monoclinic La3 N1 O1 S2 [#12]
functional: r2SCAN
elastic constant C11: 123 GPa
elastic constant C12: 44.3 GPa
elastic constant C13: 38.5 GPa
elastic constant C22: 143 GPa
elastic constant C23: 59.0 GPa
elastic constant C33: 120 GPa

GdPdBi [F-43m]
functional: r²SCAN+rVV10
average atomic basin volume of gadolinium from Bader analysis: 18.7 Å³
average atomic basin volume of palladium from Bader analysis: 23.2 Å³
average atomic basin volume of bismuth from Bader analysis: 33.1 Å³

orthorhombic Rh2 Si2 Sr1 [#70]
functional: r2SCAN
n(Rh 4d) per atom summed over filled states: 8.5
occupied Rh 4d band center relative to the Fermi level: -3.56 eV
n(Si 3p) per atom summed over filled states: 2.8
occupied Si 3p band center relative to the Fermi level: -3.74 eV

monoclinic Cl8 Ga2 Pa1 [#12]
functional: r²SCAN+rVV10
magnetization: 0.038 T